formula	space group	case	functional	remark	result
interstitial O at the RuAl(110)/Ti(0001) coincidence interface	-	energetically preferred interstitial position, 1.26 nm² per solute atom, surface-cell ratio 10:18, rotation angle 5.3°, -2.2% and -4.2% strain applied to Ti	r2SCAN	not checked against measurements; an idealized interface, with no sites tried inside the Ti; a lower, rearranged form isn't counted	segregation energy relative to an interstitial site in bulk RuAl (negative = favourable) -3.54 eV
arsenic triselenide	C2/m	P_Se, 4i Wyckoff site, 3 As neighbours, mean distance 2.64 Å	r2SCAN+rVV10	-	P–Se nearest-neighbour bond length for charge +1 2.30 Å; P off-site displacement, q = +1 0.79 Å; P–As nearest-neighbour bond length for charge -1 2.37 Å; P off-site displacement, q = -1 0.28 Å
zirconium nitride	Fm3̄m	migration of the zirconium vacancy, self-diffusion	RPBE on r2SCAN geometries	not checked against measurements; activation energies built on it missed their lab check	3D migration barrier 4.17 eV
Ru(0001) (clean surface)	-	reaction C6H6N* + H2O → aniline + OH* at a full inhibitor layer of aniline (bound by aniline → C6H6N* + ½ H2; 1.9 per nm²), A = 1.57 nm² per cell	RPBE//r2SCAN+rVV10	r2SCAN+rVV10 missed its lab check on layers' densities and losses	energy barrier with respect to the adsorbed state 0.08 eV; transition-state energy relative to the separated reactants -0.05 eV; reaction energy from the separated reactants to the adsorbed products -0.11 eV; energy of the separated products relative to the separated reactants 0.23 eV; overall energy change from isolated reactants to isolated products (with annealing of the surface) 0.15 eV; by-product desorption energy 0.33 eV
outward diffusion of O at the Ta(110) surface	-	1.6 O atoms/nm², from its most stable site up to 2.15 Å deep to that on the surface	r2SCAN+rVV10 + harmonic transition-state theory on rescaled rev-vdW-DF2 geometries and vibrations	-	log₁₀ k (T = 200 °C, k in s⁻¹) 10.5; log₁₀ k (T = 300 °C, k in s⁻¹) 10.9; log₁₀ k (T = 400 °C, k in s⁻¹) 11.2
rhodium	Fm3̄m	under uniaxial tension along [111], all other stress components relaxed	r2SCAN	run without spin, though a magnetic state lies lower at the highest stress; past the first instability in r2SCAN	transverse strain perpendicular to the loading direction and to [11̄0] at 10% tensile strain -1.6 %; transverse strain perpendicular to the loading direction and to [11̄0] at 12.5% tensile strain -1.9 %; transverse strain perpendicular to the loading direction and to [11̄0] at 15% tensile strain -2.3 %; transverse strain perpendicular to the loading direction and to [11̄0] at 17.5% tensile strain -2.5 %; transverse strain perpendicular to the loading direction and to [11̄0] at 20% tensile strain -2.8 %; transverse strain perpendicular to the loading direction and to [11̄0] at 22.5% tensile strain -3.0 %
β-Si3N4(0001) with 6.0 OH and 6.0 NH per nm²	-	reaction O-H* + Mo(C6H6)2 → O-Mo(C6H6)(C6H6·H)*, 1.50 nm² cell, gas at 10 Pa	transition-state theory on HSE06-D3(BJ)//r2SCAN+rVV10	r2SCAN+rVV10 missed its lab check on sticking probabilities; a lower path may exist; a structure isn't fully relaxed; the product can fall back, so it assumes a further step that takes 1 s; the slab has a lower form	log10 of the site-normalised net rate (s⁻¹) at 150 °C, parallel reactions not considered -13.4; log10 of the site-normalised net rate (s⁻¹) at 250 °C, parallel reactions not considered -13.4; log10 of the site-normalised net rate (s⁻¹) at 350 °C, parallel reactions not considered -13.5; log10 of the site-normalised net rate (s⁻¹) at 450 °C, parallel reactions not considered -13.5
an extra Na atom in amorphous Y2O3	-	charge +1, mean over cells	PBEsol on r2SCAN geometries	not checked against measurements; a learned potential made the glass	barrier to diffuse 10 Å from its lowest-energy site 2.48 eV